DFT results

According to r2SCAN, orthorhombic Mo3B (space group Cmcm) has a bare plasma frequency ω_pl of 4.32 eV, a root-mean-square Fermi velocity of 3.89 ×10⁵ m/s, a ρ_0 × λ of 11.1 ×10⁻¹⁶ Ω m², a minimum plasma frequency of 3.85 eV, a maximum Drude plasma frequency of 4.87 eV and a resistivity scaling figure of merit ρλ for the best axis of 9.22 ×10⁻¹⁶ Ω m².

At the r2SCAN+rVV10 level, BaSeS2 (space group C2/c) shows a principal EFG component V_zz at the S site of 27.3 ×10²¹ V/m², a S quadrupolar asymmetry parameter η_Q of 0.17, a modulus of the sulfur nuclear quadrupole coupling e²Qq/h of 45.8 MHz and a highest S NQR frequency of 23.0 MHz.

At the r2SCAN level, tetragonal ZnAgMg4 (space group I422) shows a principal EFG component V_zz at the Zn site of -3.59 ×10²¹ V/m², a Zn quadrupolar asymmetry parameter η_Q of 0.00, a modulus of the zinc nuclear quadrupole coupling e²Qq/h of 10.6 MHz and a highest Zn NQR frequency of 3.18 MHz.

According to r2SCAN+rVV10, orthorhombic CuO2F (space group C2221) has an optical absorption per unit volume of a small spherical particle in water between 400 and 700 nm of 43 μm²/μm³ and an optical absorption per unit volume of a small spherical particle in water between 700 and 1350 nm of 8.6 μm²/μm³.

According to r2SCAN, Sc4Mg3Hf (space group P4/mmm) has an atomic volume of 23.4 A^3/atom.

According to r2SCAN+rVV10, K2AgU3Se8 (space group Cm) has a DOS at E_F with SOC of 0.05 per eV per atom.

According to r2SCAN, SrPd2AsP (space group I4mm) has a colour parameter L* of 74, an a* (CIELAB colour) of 5, a CIELAB b* of 3 and a C*_ab of 6.

According to r2SCAN, tetragonal InPtRh2B (space group P4/mmm) has a per-atom electron population of the occupied In(5p) states of 1.9, a centroid of the occupied In 5p PDOS (E_F = 0) of -4.04 eV, a per-atom electron population of the occupied B(2p) states of 2.4 and a centroid of the occupied B 2p PDOS (E_F = 0) of -5.37 eV.

According to r2SCAN shifted to the HSE06 gap, Nd3NS3 (space group Pnma) (remark: 4f levels left out) has a calculated absorption onset relative to the band gap of 0.59 eV, a direct-transition absorption onset at α = 10 × 10⁴ cm⁻¹ of 3.23 eV, an α_direct at λ = 589 nm of 0.00 per μm and an ideal solar conversion efficiency of a 0.5 micron thick PV cell without phonon-assisted absorption of 9.3 %.

According to r2SCAN, hexagonal CuLaSi (space group P63/mmc) has an average interband contribution to Im(ε) in the 800–2500 nm range of 26.

At the r2SCAN+U level, monoclinic CoLa4O8 (space group C2/c) shows a net magnetization of 0.08 Bohr magnetons per atom.

At the HSE06 level, TaVO4 (space group I41md) shows a calculated band-gap energy of 2.81 eV.

At the r2SCAN + SOC level, Ba3W2O9 (space group R-3m) shows a spin-orbit-induced spin splitting in the valence band of 0.00 meV, a coefficient α of the SOC-induced valence-band spin splitting of 0.00 eV Å, a magnitude of the conduction-band spin splitting of 0.00 meV and a conduction-band spin-splitting coefficient α of 0.00 eV Å.

At the r2SCAN level, cubic SnPtTi6 (space group Pm-3) shows an optical absorption per unit volume of a small spherical particle in water between 400 and 700 nm of 17 μm²/μm³ and an optical absorption per unit volume of a small spherical particle in water between 700 and 1350 nm of 3.3 μm²/μm³.

According to r2SCAN, monoclinic CaSbF5 (space group C2/c) has a calculated minimum direct band gap of 4.88 eV and a calculated E_gap with SO coupling of 4.84 eV.

At the r2SCAN level, NbNi5Cu2 (space group I4/mmm) shows a compression modulus of 208 GPa.